Simulation summary

When Ga4Zn3Sc2 (Cmce) is calculated with r²SCAN, the electrons per atom (filled shells, Ga 4p) is 2.8 and the band centre from the Fermi level (filled shells, Ga 4p) is -3.49 eV.
We ran r2SCAN+rVV10 on C6H2Br2ClF (P21/c) and found that its electrons per atom (filled shells, C 2p) is 2.6, its band centre from the valence band top (filled shells, C 2p) is -5.02 eV, its electrons per atom (filled shells, H 1s) is 0.7, its band centre from the valence band top (filled shells, H 1s) is -6.00 eV, its electrons per atom (filled shells, Br 4p) is 5.0 and its band centre from the valence band top (filled shells, Br 4p) is -2.39 eV.
We ran r²SCAN on Ga2Nb (Pnma) and found that its electrons per atom (filled shells, Nb 4d) is 4.5, its band centre from the Fermi level (filled shells, Nb 4d) is -2.47 eV, its electrons per atom (filled shells, Ga 4s) is 1.0, its band centre from the Fermi level (filled shells, Ga 4s) is -7.03 eV, its electrons per atom (filled shells, Ga 4p) is 2.0 and its band centre from the Fermi level (filled shells, Ga 4p) is -3.90 eV.
We ran r²SCAN on Ca2TiO9P2 (Cc) and found that its electrons per atom (filled shells, Ti 3d) is 1.9, its band centre from the valence band top (filled shells, Ti 3d) is -3.23 eV, its electrons per atom (filled shells, P 3p) is 1.0, its band centre from the valence band top (filled shells, P 3p) is -4.99 eV, its electrons per atom (filled shells, O 2p) is 5.1 and its band centre from the valence band top (filled shells, O 2p) is -2.62 eV.
We ran r²SCAN on Nb2Rh5Si (Pbam) and found that its electrons per atom (filled shells, Nb 4d) is 4.0, its band centre from the Fermi level (filled shells, Nb 4d) is -4.02 eV, its electrons per atom (filled shells, Rh 4d) is 8.3, its band centre from the Fermi level (filled shells, Rh 4d) is -3.67 eV, its electrons per atom (filled shells, Si 3p) is 2.8 and its band centre from the Fermi level (filled shells, Si 3p) is -5.07 eV.
When CoLa6Ge2S14 (P3) is calculated with r²SCAN, the electrons per atom (filled shells, La 5d) is 1.7, the electrons per atom (filled shells, La 4f) is 0.2, the band centre from the valence band top (filled shells, La 4f) is -1.57 eV, the electrons per atom (filled shells, Co 3d) is 7.4, the band centre from the valence band top (filled shells, Co 3d) is -2.37 eV and the electrons per atom (filled shells, Ge 4s) is 1.2.
We ran r²SCAN on AlZn3Hf4 (Pmm2) and found that its electrons per atom (filled shells, Hf 5d) is 3.3, its band centre from the Fermi level (filled shells, Hf 5d) is -1.65 eV, its electrons per atom (filled shells, Zn 3d) is 9.9, its band centre from the Fermi level (filled shells, Zn 3d) is -7.30 eV, its electrons per atom (filled shells, Al 3p) is 2.7 and its band centre from the Fermi level (filled shells, Al 3p) is -2.68 eV.
When AgBa (Pm-3m) is calculated with r²SCAN, the electrons per atom (filled shells, Ba 5p) is 6.0, the band centre from the Fermi level (filled shells, Ba 5p) is -14.41 eV, the electrons per atom (filled shells, Ag 4d) is 9.9 and the band centre from the Fermi level (filled shells, Ag 4d) is -4.89 eV.
When SrSiP2 (C2/c) is calculated with r²SCAN, the electrons per atom (filled shells, Si 3p) is 2.4, the electrons per atom (filled shells, P 3p) is 4.2 and the band centre from the valence band top (filled shells, P 3p) is -2.30 eV.
We ran r²SCAN on Al4FeLa2Ge2 (I4/mmm) and found that its electrons per atom (filled shells, La 5d) is 2.3, its band centre from the Fermi level (filled shells, La 5d) is -2.38 eV, its electrons per atom (filled shells, La 4f) is 0.2, its band centre from the Fermi level (filled shells, La 4f) is -1.73 eV, its electrons per atom (filled shells, Fe 3d) is 7.1 and its band centre from the Fermi level (filled shells, Fe 3d) is -1.78 eV.
We ran r²SCAN on Cu12Y (I4/mmm) and found that its electrons per atom (filled shells, Y 4d) is 2.3, its band centre from the Fermi level (filled shells, Y 4d) is -2.99 eV, its electrons per atom (filled shells, Cu 3d) is 9.8 and its band centre from the Fermi level (filled shells, Cu 3d) is -3.11 eV.
When Tl2CeU3O12 (R-3m) is calculated with r²SCAN, the electrons per atom (filled shells, O 2p) is 4.5 and the band centre from the valence band top (filled shells, O 2p) is -1.87 eV.
When Sr2LuRuO6 (P21/c) is calculated with r²SCAN, the electrons per atom (filled shells, O 2p) is 5.0 and the band centre from the valence band top (filled shells, O 2p) is -2.62 eV.
When SnRbPSe4 (P21/m) is calculated with r2SCAN+rVV10, the electrons per atom (filled shells, Se 4p) is 4.5 and the band centre from the valence band top (filled shells, Se 4p) is -2.35 eV.
We ran r2SCAN+rVV10 on AcLi2RbI6 (R-3) and found that its electrons per atom (filled shells, Rb 4p) is 6.0, its band centre from the valence band top (filled shells, Rb 4p) is -9.75 eV, its electrons per atom (filled shells, Ac 6d) is 1.8, its electrons per atom (filled shells, Ac 5f) is 0.5, its band centre from the valence band top (filled shells, Ac 5f) is -1.72 eV and its electrons per atom (filled shells, I 5p) is 5.5.
When USeBr (P-1) is calculated with r2SCAN+rVV10, the electrons per atom (filled shells, U 6d) is 1.8, the electrons per atom (filled shells, U 5f) is 3.2, the band centre from the valence band top (filled shells, U 5f) is -0.30 eV, the electrons per atom (filled shells, Se 4p) is 4.5, the band centre from the valence band top (filled shells, Se 4p) is -3.42 eV and the electrons per atom (filled shells, Br 4p) is 5.3.
When LiIn2AsSe2 (I-4m2) is calculated with r2SCAN+rVV10, the electrons per atom (filled shells, In 5s) is 1.0, the band centre from the valence band top (filled shells, In 5s) is -5.60 eV, the electrons per atom (filled shells, In 5p) is 1.6, the electrons per atom (filled shells, As 4s) is 1.5, the band centre from the valence band top (filled shells, As 4s) is -10.23 eV and the electrons per atom (filled shells, As 4p) is 3.8.
We ran r²SCAN on CrGaPt2O8 (Cmmm) and found that its electrons per atom (filled shells, Cr 3d) is 4.0, its band centre from the Fermi level (filled shells, Cr 3d) is -3.31 eV, its electrons per atom (filled shells, O 2p) is 4.8 and its band centre from the Fermi level (filled shells, O 2p) is -4.09 eV.
When ZnBiBa2O5 (Cmc21) is calculated with r²SCAN, the electrons per atom (filled shells, Zn 3d) is 9.9, the band centre from the Fermi level (filled shells, Zn 3d) is -5.83 eV, the electrons per atom (filled shells, O 2p) is 5.2 and the band centre from the Fermi level (filled shells, O 2p) is -2.86 eV.
We ran r²SCAN on Sc3Mo (Pnma) and found that its electrons per atom (filled shells, Sc 3d) is 1.8, its band centre from the Fermi level (filled shells, Sc 3d) is -1.36 eV, its electrons per atom (filled shells, Mo 4d) is 5.9 and its band centre from the Fermi level (filled shells, Mo 4d) is -1.37 eV.
We ran r2SCAN+rVV10 on InLiCs2Sb2 (Ibam) and found that its electrons per atom (filled shells, Cs 5p) is 5.9, its band centre from the valence band top (filled shells, Cs 5p) is -9.68 eV, its electrons per atom (filled shells, In 5s) is 1.1, its band centre from the valence band top (filled shells, In 5s) is -5.56 eV, its electrons per atom (filled shells, In 5p) is 1.9 and its electrons per atom (filled shells, Sb 5s) is 1.6.
When LaSc5Zn4 (P4/mmm) is calculated with r²SCAN, the electrons per atom (filled shells, Zn 3d) is 9.9 and the band centre from the Fermi level (filled shells, Zn 3d) is -7.21 eV.
When Rb4AuI2Br (P2/m) is calculated with r2SCAN+rVV10, the electrons per atom (filled shells, Br 4p) is 5.8 and the band centre from the valence band top (filled shells, Br 4p) is -1.37 eV.
We ran r2SCAN+rVV10 on Sn2InNaI6 (R3) and found that its electrons per atom (filled shells, I 5p) is 5.3 and its band centre from the valence band top (filled shells, I 5p) is -2.56 eV.